Computed values

Calculations on an unsupported (0001) nanosheet of 7 cation layers taken from the wurtzite polymorph of GaN (P6_3mc) (2×2 cell, 3 pairs of OH⁻ (+ face) and H⁺ (− face), 1 Ga → In per 35 Å² cell, dopants in the outermost cation plane at the + face) with one-shot HSE06 on r2SCAN+rVV10 orbitals and geometries (remark: not checked against measurements) yield a solution energy (taking up wurtzite InN and giving off wurtzite GaN) of -0.807 eV per In.

With r2SCAN+rVV10, we obtain for ZnO:La with compensating cation vacancies, layered hexagonal with the layers fixed flat, cation-site fractions 12.5% La and 6.25% vacant (zero external stress, random alloy modelled by one Zn39La6O48 SQS) (remark: not checked against measurements) an energy relative to the wurtzite phase of 137.2 meV per formula unit.

With HSE06-D3(BJ)//r2SCAN+rVV10, we obtain for the ligand transfer F* + SiI4 → I* + SiFI3, which hands I to a top Li atom (originally bonded to 5 F) on LiF(100) (1.18 nm² cell) (remark: not checked against measurements) an adsorption energy before reaction (negative if bound) of -0.98 eV, a reaction energy (from the separated reactants to the adsorbed products, before desorption) of -0.25 eV and a reaction energy (from the separated reactants to the separated products, in the surface's lowest form found) of -0.25 eV.

Calculations on an ordered monolayer of the amine C10H6F17N (R-NH2 → RNH2*, R = 1H,1H,2H,2H-perfluorodecyl) on adsorbate-free monoclinic ZrO2(001) surface (packing density 2.48 molecules/nm², 2 per supercell) with r2SCAN+rVV10 on rev-vdW-DF2 geometries (remark: not checked against measurements; the surface may rebuild to a lower form; includes a rearrangement of the surface) yield a reaction energy per molecule (from the uncoated surface and the gas, negative if favourable) of -2.41 eV.

Calculations on Zn on Ni's site in Ni2Al3 (space group P-3m1) with r2SCAN (remark: not checked against measurements) yield a solution energy (against bulk Zn and bulk Ni) of 1.35 eV.

Calculations on Be-substituted Ge (Fd-3m, dopant site fraction 3.12%, dopant density 1.4×10²¹ cm⁻³) (periodic arrangement of neutral dopant atoms, undoped bulk r2SCAN cell dimensions, without spin-orbit coupling, E_CBM evaluated at L) with HSE06 on r2SCAN geometries (remark: this method missed its lab check; the band edge that is followed isn't the host's outermost in this method) yield a computed change in the band gap (undoped host with as many holes in jellium) of -0.034 eV.

Calculations on a complex of Ca replacing Hf and W replacing Hf (CaHf–WHf) in monoclinic hafnium oxide (space group P21/c) (charge -1, spin 1/2, about C1 symmetry, nucleus: O with 1 W at 1.90 Å, 1 Hf at 2.07 Å and 1 Ca at 2.38 Å, 1.9 Å from the atom with the most spin) with HSE06 yield an isotropic ¹⁷O hyperfine coupling a of 0.56 MHz, an axial ¹⁷O hyperfine coupling b (A∥ = a + 2b) of -9.60 MHz, a net spin on the atom (in its Voronoi cell) of 0.057 electrons and a net p spin on the atom (in its PAW sphere) of 0.027 electrons.

With HSE06 on r2SCAN geometries, we obtain for a metal with a share of the trapped electrons at an O vacancy (charge 0) in amorphous In-Ga-Zn oxide (In:Ga:Zn = 2:1:3) (remark: such values missed their lab check; a learned potential made the glass; some sites may ionize in a larger cell; some sites include a lasting rearrangement of the glass) a size of the quadrupole coupling C_Q of ⁶⁷Zn (mean over 7 sites where that is Zn) of 24.6 MHz, a size of the quadrupole coupling C_Q of ⁶⁷Zn (lowest of 7 sites where that is Zn) of 9.5 MHz, a size of the quadrupole coupling C_Q of ⁶⁷Zn (highest of 7 sites where that is Zn) of 45.6 MHz and a scatter (1σ) of the size of the quadrupole coupling C_Q of ⁶⁷Zn (over 7 sites where that is Zn) of 12.7 MHz.

With HSE06, we obtain for I on Te's site in Mg3CdTe4 (space group P-43m) (an ordered alloy) (remark: spin-orbit coupling matters here, and is left out; the host's gap may be too narrow; this method missed its lab check) a transition level above valence band (+1/-1) of 2.63 eV and a transition level below conduction band (+1/-1) of 0.12 eV.

With r2SCAN, we obtain for an O atom (bonded to 3 In and 1 Zn; 3.24 Å from the defect) at an O vacancy (charge +2; the missing O was bonded to 2 In and 1 Zn; nearest metals Zn at 2.3 Å, In at 2.3 Å, In at 2.5 Å, Zn at 3.0 Å and Zn at 3.1 Å) in amorphous In-Zn mixed oxide with a molar In-to-Zn ratio of 5:1 (remark: not checked against measurements; a learned potential made the glass; without the cell's charged background, about 0.2 eV higher per unit of positive charge; with the core hole its sign may differ) an initial-state O 1s binding-energy shift (relative to its element's mean in the defect-free film) of 0.00 eV and an initial-state O 1s binding-energy shift (relative to the same atom without the defect) of 0.27 eV.

Calculations on oxygen vacancy with incorporated sulfur near the interface between amorphous SiO2 and the amorphous InGaZnO4 beneath it (0.3 angstroms inside the SiO2 (amorphous) from interface 1) with r2SCAN (remark: one site in one model; includes a wider rearrangement of the stack; its depth differs with its charge; the same calculation in HSE06 missed its lab check) yield a transition level above valence band of amorphous InGaZnO4 (+2/0) of 0.66 eV.

With RPBE on r2SCAN geometries, we obtain for Cr replacing Si (CrSi) in Ni3Si (trinickel silicide) (space group Pm-3m) (remark: not checked against measurements) a solution energy (against bulk Cr and bulk Si) of 2.00 eV.

With HISS, we obtain for a complex of Al replacing Si and Zr replacing Si (AlSi–ZrSi) in alpha-quartz silica (total spin moment of 1 μB in the 0 charge state and 0 μB in the -1 charge state) (remark: the pair isn't bound at some charges; such values missed their lab check) a vertical emission energy if radiative (electron capture at charge 0) of 5.02 eV, a vertical photoionization energy (electron release from charge -1) of 8.19 eV, a vertical emission energy if radiative (hole capture at charge -1) of 0.78 eV and a vertical photoionization energy (hole release from charge 0) of 3.95 eV.

Calculations on a vacant As site close to the coherent, pseudomorphic In0.5Ga0.5As/InP(001) interface (z = 6.6 Å into In0.5Ga0.5As, with z = 0 at interface 1, site surrounded by 2 Ga and 2 In nearest neighbours) with HSE06 (remark: one site in one model; one charge is only metastable; this method missed its lab check; includes rebonding) yield a mass-weighted displacement ΔQ between the charge states (+3/+1) of 18.2 amu^½ Å.

Calculations on Ga vacancy (V_Ga) near the heterojunction of pseudomorphic Al0.25Ga0.75N with GaN(0001) (4.2 Å into the Al0.25Ga0.75N from interface 1, the Ga face, (0001), of GaN against Al0.25Ga0.75N) with HISS (remark: one site in one model; a metastable level in HSE06; a broken-symmetry spin state; the same calculation in HSE06 missed its lab check) yield a transition level above valence band of GaN (+1/0) of 1.43 eV.

With TASK, we obtain for V_O near the SiO2/GaN interface on the polar faces of GaN (2.5 Å from the Ga-face GaN (0001) interface (interface 1) into the amorphous SiO2) (remark: one site in one model; a metastable level in HSE06; the defect moves or rebonds away from this site; the same calculation in HSE06 missed its lab check) a transition level above valence band of GaN (+2/+1) of 2.04 eV.

Calculations on a Zn atom (bonded to 4 O and 1 H; to 4 O without the defect; 1.71 Å from the defect) at an O vacancy holding one H (charge -1; as H on metal; the missing O was bonded to 2 Ga and 1 Zn; nearest metals Zn at 1.7 Å, Ga at 1.9 Å, Zn at 2.5 Å, Zn at 3.0 Å and Ga at 3.1 Å) in amorphous Ga-Zn mixed oxide with a molar Ga-to-Zn ratio of 1:1 with r2SCAN (remark: not checked against measurements; a learned potential made the glass; metals trap two of the electrons; includes a lasting rearrangement of the glass; without the cell's charged background, about 0.2 eV higher per unit of positive charge; with the core hole its sign may differ) yield an initial-state Zn 1s binding-energy shift (relative to its element's mean in the defect-free film) of 0.69 eV and an initial-state Zn 1s binding-energy shift (relative to the same atom without the defect) of 0.43 eV.

Calculations on a Zn atom (bonded to 4 O; 2.12 Å from the defect) at an O vacancy (charge 0; the missing O was bonded to 5 Zn; nearest metals Zn at 1.7 Å, Zn at 1.8 Å, Zn at 2.0 Å, Zn at 2.1 Å and Zn at 2.5 Å) in amorphous In-Zn mixed oxide with a molar In-to-Zn ratio of 1:2 with r2SCAN (remark: not checked against measurements; a learned potential made the glass; it may ionize in a larger cell; with the core hole its sign may differ) yield an initial-state Zn 1s binding-energy shift (relative to its element's mean in the defect-free film) of 0.38 eV and an initial-state Zn 1s binding-energy shift (relative to the same atom without the defect) of 0.04 eV.

Calculations on Mo((CH3)3CN)2(N(CH3)2)2 adsorbed on Si-terminated tetragonal MoSi2(112) precovered with 19.4 Mo per nm² (supercell area of 1.65 nm²) with r2SCAN+rVV10//rev-vdW-DF2 (remark: the same calculation in rev-vdW-DF2 missed its lab check on clean surfaces; an adsorbed state may be short-lived) yield an adsorption energy (negative if bound) of -6.93 eV and a change in adsorption energy from the clean surface (positive if weaker) of -3.46 eV.

With DD-r2SCAN, we obtain for a complex of Li replacing Ga and Si replacing Ga (LiGa–SiGa) in β-gallium oxide (most stable configuration of each charge state) (remark: not checked against measurements) a transition level above valence band (+1/0) of 1.95 eV, a pressure coefficient of the transition level's height above the valence band (+1/0) of -3 meV/GPa and a pressure coefficient of the transition level's depth below the conduction band (+1/0) of 48 meV/GPa.

Calculations on C_i at the Si-terminated core of the 90° Shockley partial in SiC (silicon carbide) (space group F-43m) (Burgers vector 1/6⟨112⟩, line along ⟨110⟩, glide plane (111), core structure: glide set, with the double-period reconstruction, one defect per 12.3 Å of line) with HSE06 on r2SCAN geometries (remark: the same calculation in r2SCAN missed its lab check in Si) yield a binding energy to the dislocation (positive if they attract, charge +1) of 3.87 eV, a binding energy to the dislocation (positive if they attract, charge +2) of 3.73 eV and a binding energy to the dislocation (positive if they attract, charge 0) of 4.14 eV.

Calculations on (001)-oriented polar orthorhombic Hf0.5Zr0.5O2 (space group Pca2_1) between short-circuited (110)-oriented molybdenum electrodes (8 cation planes thick, ordered alloy, bcc Mo strained to fit the film, abrupt single-domain model, polarization counted from cubic fluorite, with Nb in place of all the outermost cations and 1/2 O added for each outermost cation at its top interface) with TASK on r2SCAN+rVV10 geometries (remark: not checked against measurements; such voltages were far off in lab checks, mostly with the wrong sign) yield a built-in voltage (top electron barrier minus bottom, at zero displacement field) of 0.45 V.

With PBEsol + Landauer transport, we obtain for N at the Σ9 (114)[1-10] symmetric tilt grain boundary in fcc Cu (interstitial, 3.69 solute atoms per nm²) (remark: the same calculation in r2SCAN missed its lab check on pure metals' clean boundaries; a lower structure may exist; may not be converged) a specific resistance added to the clean boundary's of 0.31 fΩ m², a specific resistance of 0.428 fΩ m², a mean electron reflection probability of 32.7 % and a Landauer conductance per area of 0.7643 ×10¹⁵ S/m².

Calculations on a complex of substitutional Te and an O interstitial (Te_Si–O_i) in Si (silicon) (total spin moment of 1 μB in the +1 charge state and 0 μB in the 0 charge state) with HSE06 (remark: depends on the cell's size) yield a transition level above valence band (+1/0) of 1.04 eV and a transition level below conduction band (+1/0) of 0.10 eV.